Relaxed structures from a DFT study of Mo on Si's site at the 90° Shockley partial in Si (Fd-3m)

They can include metastable forms and reference structures, such as a clean host or a free molecule. Learned potentials proposed many of the starting structures, and made any amorphous part.

The defect in the dipole's cell (MoSi575, charge -1, net moment 1 μB), relaxed in r2SCAN:
576
Lattice="18.8433 -18.9121 -0.0004 21.0148 18.9121 -0.0003 0 0 15.3992" pbc="T T T"
Si 16.454 -12.988 0.045
Si 23.083 -12.988 0.045
Si 18.67 -12.199 0.04
Si 25.254 -12.151 0.039
Si 11.933 -9.841 0.031
Si 18.643 -9.838 -0.001
Si 14.172 -9.043 -0.001
Si 9.704 -5.786 0.047
Si 31.777 -2.9 0.019
Si 30.728 5.81 0.04
Si 32.954 6.675 0.046
Si 26.255 9.055 0.001
Si 28.493 9.859 0.032
Si 15.163 12.165 0.02
Si 21.751 12.21 0.034
Si 17.337 12.996 0.031
Si 23.966 12.999 0.046
Si 21.003 -16.15 0.099
Si 16.547 -15.35 0.085
Si 7.473 -6.654 0.051
Si 9.694 -3.369 0.068
Si 5.062 -2.747 0.106
Si 35.349 2.755 0.096
Si 8.644 2.898 0.128
Si 30.734 3.406 0.051
Si 4.336 3.571 0.101
Si 17.239 15.348 0.074
Si 23.866 15.359 0.087
Si 19.413 16.161 0.089
Si 37.935 -0.394 0.179
Si 2.473 0.404 0.187
Si 35.673 0.395 0.225
Si 31.268 -0.62 0.258
Si 4.732 -0.391 0.258
Si 9.087 0.62 0.532
Si 11.359 0.629 1.424
Si 15.747 -0.395 1.693
Si 24.676 0.388 1.704
Si 13.15 -3.472 1.825
Si 19.906 -3.54 1.832
Si 26.555 -3.503 1.844
Si 15.452 -2.741 1.821
Si 22.141 -2.735 1.824
Si 28.745 -2.617 1.828
Si 22.411 -0.384 1.758
Si 18.011 0.394 1.757
Si 18.288 2.743 1.818
Si 24.978 2.737 1.835
Si 11.774 2.911 1.784
Si 20.525 3.547 1.833
Si 27.276 3.487 1.836
Si 13.99 3.596 1.803
Si 14.052 5.935 1.841
Si 15.293 -9.838 1.928
Si 21.959 -9.83 1.92
Si 28.519 -9.796 1.865
Si 17.525 -9.054 1.918
Si 24.157 -9.011 1.912
Si 30.727 -6.789 1.852
Si 17.562 -6.691 1.877
Si 24.201 -6.659 1.877
Si 32.9 -5.969 1.938
Si 13.085 -5.852 1.879
Si 19.795 -5.9 1.87
Si 26.411 -5.858 1.86
Si 20.632 5.907 1.869
Si 27.335 5.862 1.887
Si 16.259 6.701 1.864
Si 22.866 6.698 1.881
Si 9.684 6.8 1.86
Si 16.279 9.045 1.9
Si 22.897 9.062 1.918
Si 11.902 9.809 1.859
Si 25.129 9.847 1.93
Si 18.475 9.852 1.913
Si 17.69 -16.141 2.017
Si 19.888 -15.346 2.015
Si 13.085 -13.015 1.978
Si 19.788 -12.988 1.97
Si 15.313 -12.21 1.965
Si 21.987 -12.188 1.964
Si 10.812 -9.023 1.958
Si 10.827 -6.618 1.96
Si 6.316 -5.885 1.981
Si 32.827 -3.634 1.973
Si 6.242 -3.512 2.018
Si 34.969 -2.781 2.003
Si 8.464 -2.647 2.029
Si 31.939 2.67 1.998
Si 5.435 2.77 2.036
Si 34.171 3.524 2.011
Si 7.564 3.661 2.041
Si 7.506 5.993 1.969
Si 29.593 6.63 1.954
Si 29.608 9.034 1.958
Si 18.437 12.207 1.952
Si 25.104 12.218 1.965
Si 20.635 13.002 1.964
Si 20.528 15.358 2.007
Si 22.725 16.152 2.019
Si 1.402 -0.4 2.105
Mo 29.692 -0.356 2.129
Si 34.55 -0.446 2.136
Si 39.007 0.41 2.096
Si 32.258 0.314 2.226
Si 5.8 0.422 2.207
Si 8.082 -0.31 2.392
Si 12.376 -0.303 3.42
Si 27.761 0.348 3.426
Si 14.671 0.405 3.594
Si 29.634 -3.756 3.699
Si 25.406 -2.755 3.732
Si 12.026 -2.645 3.741
Si 19.084 -0.4 3.691
Si 25.577 -0.403 3.69
Si 21.339 0.407 3.697
Si 14.998 2.749 3.72
Si 17.222 3.537 3.746
Si 10.773 3.759 3.736
Si 18.636 -9.845 3.847
Si 25.227 -9.822 3.839
Si 14.165 -9.05 3.849
Si 20.85 -9.051 3.839
Si 27.422 -9.048 3.793
Si 14.197 -6.668 3.809
Si 20.882 -6.695 3.8
Si 27.43 -6.729 3.777
Si 29.647 -6.056 3.772
Si 16.453 -5.902 3.797
Si 23.094 -5.891 3.792
Si 16.554 -3.539 3.753
Si 23.192 -3.541 3.757
Si 18.817 -2.752 3.753
Si 28.33 2.654 3.781
Si 21.61 2.758 3.757
Si 23.871 3.546 3.76
Si 17.324 5.893 3.784
Si 23.971 5.909 3.802
Si 10.779 6.065 3.773
Si 12.998 6.741 3.771
Si 19.539 6.697 3.798
Si 26.225 6.68 3.817
Si 12.999 9.062 3.788
Si 19.57 9.056 3.834
Si 15.195 9.84 3.825
Si 21.785 9.85 3.847
Si 21.002 -16.151 3.948
Si 16.543 -15.355 3.933
Si 16.449 -12.994 3.894
Si 23.081 -12.99 3.894
Si 18.665 -12.205 3.888
Si 25.253 -12.156 3.887
Si 11.924 -9.853 3.881
Si 7.473 -6.654 3.901
Si 9.705 -5.785 3.897
Si 9.695 -3.369 3.917
Si 31.767 -2.909 3.938
Si 35.343 2.753 3.94
Si 30.685 3.359 3.899
Si 4.335 3.569 3.95
Si 30.701 5.783 3.89
Si 32.935 6.658 3.897
Si 26.253 9.059 3.853
Si 28.492 9.86 3.882
Si 15.157 12.177 3.86
Si 21.751 12.21 3.884
Si 17.334 13.001 3.88
Si 23.966 12.998 3.896
Si 17.23 15.354 3.928
Si 23.866 15.358 3.937
Si 19.407 16.162 3.934
Si 5.063 -2.747 3.956
Si 37.904 -0.395 4.007
Si 2.473 0.403 4.036
Si 35.622 0.387 4.046
Si 8.646 2.898 3.978
Si 4.732 -0.392 4.107
Si 31.283 -0.632 4.283
Si 9.09 0.62 4.383
Si 28.97 -0.638 5.159
Si 11.362 0.629 5.275
Si 15.747 -0.395 5.546
Si 28.633 -2.914 5.605
Si 22.362 -0.382 5.65
Si 18.01 0.392 5.613
Si 24.592 0.425 5.628
Si 11.776 2.911 5.635
Si 28.52 -9.796 5.716
Si 30.736 -6.788 5.707
Si 17.559 -6.692 5.728
Si 24.161 -6.698 5.721
Si 13.085 -5.853 5.729
Si 19.792 -5.901 5.721
Si 26.365 -5.931 5.696
Si 26.42 -3.596 5.66
Si 13.15 -3.472 5.675
Si 19.899 -3.542 5.686
Si 15.452 -2.741 5.672
Si 22.133 -2.737 5.681
Si 18.287 2.741 5.669
Si 24.952 2.764 5.697
Si 20.523 3.547 5.686
Si 27.248 3.514 5.708
Si 13.992 3.595 5.654
Si 14.053 5.934 5.692
Si 20.632 5.907 5.72
Si 16.259 6.703 5.713
Si 22.865 6.699 5.733
Si 9.685 6.8 5.711
Si 16.278 9.048 5.746
Si 11.904 9.809 5.714
Si 13.083 -13.02 5.824
Si 19.781 -12.996 5.819
Si 15.311 -12.212 5.813
Si 21.979 -12.2 5.813
Si 15.292 -9.84 5.778
Si 21.944 -9.846 5.769
Si 17.524 -9.056 5.767
Si 10.812 -9.024 5.808
Si 24.14 -9.04 5.759
Si 10.827 -6.619 5.81
Si 32.915 -5.984 5.799
Si 6.316 -5.885 5.831
Si 27.325 5.883 5.751
Si 7.506 5.994 5.818
Si 29.59 6.63 5.808
Si 29.607 9.035 5.808
Si 22.897 9.062 5.768
Si 25.128 9.849 5.783
Si 18.476 9.852 5.763
Si 18.436 12.207 5.8
Si 25.104 12.219 5.816
Si 20.634 13.002 5.813
Si 17.685 -16.145 5.864
Si 19.883 -15.352 5.864
Si 32.857 -3.652 5.854
Si 6.243 -3.513 5.868
Si 34.98 -2.759 5.865
Si 8.465 -2.647 5.879
Si 1.39 -0.401 5.946
Si 38.987 0.405 5.93
Si 31.933 2.664 5.85
Si 5.436 2.77 5.885
Si 34.162 3.518 5.853
Si 7.565 3.662 5.89
Si 20.526 15.36 5.853
Si 22.724 16.151 5.867
Si 34.568 -0.416 6.006
Si 5.803 0.423 6.055
Si 8.083 -0.31 6.24
Si 32.269 0.319 6.162
Si 28.063 0.316 7.248
Si 12.378 -0.303 7.272
Si 14.675 0.405 7.449
Si 25.763 -0.394 7.461
Si 27.422 -9.047 7.644
Si 27.424 -6.727 7.625
Si 29.641 -6.042 7.616
Si 16.453 -5.902 7.648
Si 23.101 -5.885 7.642
Si 29.638 -3.735 7.565
Si 16.553 -3.539 7.606
Si 23.207 -3.528 7.606
Si 18.814 -2.752 7.609
Si 25.43 -2.74 7.581
Si 12.027 -2.645 7.593
Si 19.07 -0.4 7.559
Si 21.315 0.411 7.579
Si 14.999 2.749 7.572
Si 28.392 2.658 7.597
Si 21.603 2.762 7.615
Si 17.224 3.535 7.598
Si 23.863 3.556 7.627
Si 10.771 3.759 7.585
Si 17.326 5.891 7.633
Si 10.778 6.064 7.624
Si 12.998 6.739 7.622
Si 13 9.059 7.641
Si 16.451 -12.99 7.743
Si 23.081 -12.991 7.744
Si 18.667 -12.202 7.737
Si 25.254 -12.157 7.737
Si 11.928 -9.848 7.731
Si 18.637 -9.842 7.698
Si 25.225 -9.823 7.689
Si 14.168 -9.048 7.699
Si 20.852 -9.048 7.689
Si 14.198 -6.667 7.659
Si 20.887 -6.689 7.651
Si 9.705 -5.785 7.747
Si 30.714 5.798 7.742
Si 23.967 5.917 7.661
Si 19.541 6.695 7.65
Si 26.22 6.689 7.679
Si 32.945 6.664 7.746
Si 19.571 9.054 7.683
Si 26.251 9.065 7.71
Si 15.198 9.831 7.677
Si 21.786 9.848 7.698
Si 28.492 9.86 7.733
Si 15.167 12.165 7.717
Si 21.751 12.209 7.733
Si 17.339 13.001 7.731
Si 23.967 12.997 7.747
Si 21.002 -16.152 7.796
Si 16.544 -15.351 7.781
Si 7.474 -6.653 7.751
Si 9.696 -3.369 7.768
Si 31.772 -2.889 7.788
Si 5.063 -2.747 7.804
Si 35.345 2.756 7.789
Si 8.645 2.898 7.828
Si 30.721 3.383 7.755
Si 4.335 3.568 7.799
Si 17.24 15.355 7.78
Si 23.867 15.358 7.785
Si 19.415 16.162 7.787
Si 37.922 -0.394 7.864
Si 2.471 0.402 7.876
Si 35.655 0.396 7.909
Si 4.731 -0.392 7.951
Si 31.314 -0.613 8.179
Si 9.087 0.62 8.232
Si 29.065 -0.611 9.134
Si 11.357 0.629 9.124
Si 15.749 -0.396 9.405
Si 24.712 0.4 9.432
Si 26.374 -5.919 9.548
Si 26.438 -3.579 9.515
Si 13.151 -3.472 9.527
Si 19.909 -3.539 9.536
Si 28.653 -2.895 9.481
Si 15.454 -2.741 9.526
Si 22.147 -2.734 9.531
Si 22.439 -0.386 9.476
Si 18.013 0.393 9.481
Si 18.288 2.743 9.525
Si 24.98 2.748 9.536
Si 11.774 2.911 9.485
Si 20.525 3.547 9.547
Si 27.279 3.475 9.544
Si 13.989 3.596 9.504
Si 14.051 5.934 9.544
Si 15.295 -9.837 9.628
Si 21.948 -9.841 9.619
Si 28.519 -9.795 9.566
Si 17.527 -9.053 9.618
Si 24.144 -9.034 9.61
Si 30.732 -6.78 9.555
Si 17.563 -6.689 9.578
Si 24.169 -6.689 9.572
Si 32.916 -5.985 9.645
Si 13.086 -5.853 9.58
Si 19.797 -5.898 9.572
Si 20.632 5.907 9.576
Si 27.339 5.858 9.59
Si 16.26 6.696 9.561
Si 22.866 6.698 9.593
Si 9.684 6.801 9.561
Si 16.283 9.037 9.594
Si 22.897 9.062 9.623
Si 11.902 9.815 9.562
Si 25.129 9.847 9.641
Si 18.477 9.85 9.611
Si 18.44 12.205 9.648
Si 17.689 -16.141 9.712
Si 19.886 -15.348 9.712
Si 13.089 -13.016 9.676
Si 19.785 -12.992 9.668
Si 15.316 -12.208 9.663
Si 21.982 -12.196 9.662
Si 10.814 -9.023 9.658
Si 10.828 -6.618 9.66
Si 6.315 -5.884 9.681
Si 32.855 -3.654 9.7
Si 6.241 -3.512 9.717
Si 34.983 -2.761 9.712
Si 8.463 -2.647 9.728
Si 31.954 2.656 9.711
Si 5.434 2.77 9.735
Si 34.174 3.523 9.706
Si 7.563 3.662 9.74
Si 7.506 5.994 9.669
Si 29.596 6.632 9.658
Si 29.608 9.036 9.658
Si 25.103 12.218 9.67
Si 20.638 13.001 9.662
Si 20.534 15.358 9.704
Si 22.729 16.153 9.716
Si 1.404 -0.399 9.794
Si 39.011 0.41 9.778
Si 34.613 -0.412 9.869
Si 5.796 0.422 9.904
Si 32.331 0.312 10.037
Si 8.079 -0.309 10.09
Si 12.37 -0.304 11.121
Si 28.097 0.304 11.2
Si 25.796 -0.393 11.341
Si 14.663 0.406 11.296
Si 29.652 -3.731 11.439
Si 25.444 -2.735 11.442
Si 12.023 -2.646 11.442
Si 19.118 -0.4 11.405
Si 21.392 0.399 11.427
Si 14.996 2.749 11.421
Si 17.219 3.538 11.449
Si 10.77 3.76 11.435
Si 18.642 -9.838 11.548
Si 25.227 -9.82 11.54
Si 14.171 -9.045 11.549
Si 20.857 -9.044 11.54
Si 27.423 -9.041 11.494
Si 14.203 -6.664 11.51
Si 20.893 -6.685 11.502
Si 27.428 -6.72 11.48
Si 29.646 -6.038 11.473
Si 16.459 -5.899 11.499
Si 23.108 -5.88 11.494
Si 16.563 -3.536 11.456
Si 23.219 -3.523 11.459
Si 18.829 -2.749 11.461
Si 28.406 2.652 11.464
Si 21.626 2.754 11.464
Si 23.891 3.532 11.48
Si 17.323 5.895 11.485
Si 23.979 5.898 11.51
Si 10.777 6.065 11.474
Si 12.995 6.745 11.472
Si 19.538 6.699 11.5
Si 26.236 6.657 11.531
Si 12.996 9.067 11.491
Si 19.57 9.057 11.534
Si 15.2 9.822 11.52
Si 21.784 9.852 11.549
Si 21.001 -16.15 11.647
Si 16.553 -15.346 11.632
Si 16.457 -12.986 11.593
Si 23.081 -12.989 11.594
Si 18.672 -12.198 11.588
Si 25.254 -12.154 11.587
Si 11.932 -9.845 11.581
Si 7.472 -6.654 11.6
Si 9.704 -5.786 11.596
Si 9.693 -3.37 11.617
Si 31.79 -2.893 11.638
Si 35.358 2.761 11.642
Si 30.732 3.386 11.605
Si 4.335 3.57 11.649
Si 30.72 5.8 11.592
Si 32.95 6.668 11.597
Si 26.258 9.045 11.559
Si 28.493 9.859 11.583
Si 15.172 12.15 11.557
Si 21.751 12.212 11.585
Si 17.341 12.995 11.577
Si 23.965 13.001 11.597
Si 17.244 15.348 11.624
Si 23.866 15.361 11.637
Si 19.419 16.159 11.633
Si 5.063 -2.746 11.655
Si 37.956 -0.393 11.711
Si 2.469 0.403 11.733
Si 8.643 2.899 11.678
Si 4.729 -0.39 11.805
Si 35.709 0.405 11.756
Si 31.349 -0.615 12.035
Si 9.084 0.62 12.082
Si 11.355 0.629 12.974
Si 29.129 -0.587 13.1
Si 15.747 -0.395 13.241
Si 18.011 0.393 13.307
Si 24.802 0.377 13.348
Si 11.773 2.91 13.334
Si 28.518 -9.79 13.418
Si 30.729 -6.768 13.418
Si 17.57 -6.685 13.429
Si 24.176 -6.683 13.424
Si 13.085 -5.852 13.429
Si 19.806 -5.894 13.424
Si 26.38 -5.907 13.403
Si 26.454 -3.567 13.379
Si 13.15 -3.472 13.374
Si 19.925 -3.534 13.389
Si 28.672 -2.88 13.353
Si 15.452 -2.74 13.371
Si 22.169 -2.731 13.391
Si 22.497 -0.387 13.352
Si 18.289 2.743 13.368
Si 25.004 2.731 13.4
Si 27.308 3.436 13.43
Si 20.527 3.547 13.385
Si 13.988 3.596 13.353
Si 14.05 5.935 13.39
Si 20.633 5.907 13.419
Si 16.257 6.702 13.414
Si 22.867 6.696 13.433
Si 9.684 6.805 13.411
Si 16.279 9.045 13.449
Si 11.899 9.825 13.415
Si 13.098 -13.008 13.526
Si 19.785 -12.991 13.52
Si 15.322 -12.202 13.513
Si 21.983 -12.194 13.513
Si 15.3 -9.832 13.478
Si 21.951 -9.839 13.47
Si 10.814 -9.023 13.507
Si 17.532 -9.048 13.468
Si 24.147 -9.028 13.461
Si 10.827 -6.618 13.509
Si 32.926 -6.011 13.482
Si 6.316 -5.885 13.531
Si 32.87 -3.693 13.53
Si 27.352 5.83 13.455
Si 7.506 5.996 13.519
Si 29.599 6.631 13.508
Si 29.609 9.035 13.507
Si 22.898 9.06 13.468
Si 25.129 9.846 13.481
Si 18.475 9.851 13.462
Si 18.438 12.205 13.5
Si 25.104 12.218 13.515
Si 20.635 13.003 13.514
Si 17.689 -16.141 13.567
Si 19.887 -15.348 13.565
Si 6.241 -3.512 13.568
Si 34.987 -2.772 13.553
Si 8.463 -2.647 13.578
Si 39.005 0.409 13.644
Si 31.967 2.673 13.558
Si 5.434 2.771 13.585
Si 34.183 3.533 13.556
Si 7.563 3.664 13.591
Si 20.529 15.36 13.556
Si 22.726 16.154 13.569
Si 1.401 -0.398 13.654
Si 34.665 -0.418 13.694
Si 32.422 0.343 13.841
Si 5.798 0.423 13.756
Si 8.079 -0.31 13.941
Si 12.374 -0.303 14.969
Si 14.67 0.406 15.142
Si 19.087 -0.399 15.236
Si 21.343 0.405 15.241
Si 27.422 -9.034 15.346
Si 27.43 -6.712 15.335
Si 29.637 -6.008 15.333
Si 16.456 -5.899 15.346
Si 23.117 -5.875 15.349
Si 29.618 -3.698 15.339
Si 16.557 -3.537 15.302
Si 23.244 -3.52 15.319
Si 18.819 -2.75 15.302
Si 25.476 -2.726 15.32
Si 12.025 -2.645 15.291
Si 25.96 -0.408 15.258
Si 14.998 2.749 15.269
Si 21.616 2.757 15.305
Si 17.221 3.537 15.295
Si 23.88 3.54 15.315
Si 10.77 3.759 15.285
Si 17.324 5.894 15.334
Si 10.777 6.064 15.322
Si 12.996 6.741 15.319
Si 19.539 6.697 15.347
Si 12.998 9.061 15.336
Si 25.229 -9.816 15.391
Si 20.859 -9.042 15.391
Si 14.201 -6.663 15.358
Si 20.9 -6.683 15.354
Si 28.415 0.182 15.381
Si 28.452 2.598 15.359
Si 23.974 5.904 15.353
Si 26.228 6.673 15.365
Si 19.569 9.056 15.383
Si 15.196 9.832 15.379
Si 21.785 9.85 15.396
